Calculated properties

DFT (r2SCAN) predicts that an O atom (bonded to 2 In and 1 Zn; 3.45 Å from the defect) at an O vacancy holding one H (charge +1; as H on metal; the missing O was bonded to 2 Ga and 2 Zn; nearest metals Zn at 1.7 Å, Ga at 1.7 Å, Ga at 2.3 Å, Zn at 2.6 Å and Zn at 3.6 Å) in amorphous-phase InGaZnO4 (remark: such values missed their lab check; a learned potential made the glass) has a quadrupole coupling C_Q of ¹⁷O of 4.36 MHz and a field-gradient asymmetry η of 0.66.